Calculations on Ca3AsP (#161) (element: P) with GGA-PBEsol (remark: with PBEsol standing in) yield a greatest NMR chemical shielding span of phosphorus-31 of 120 ppm.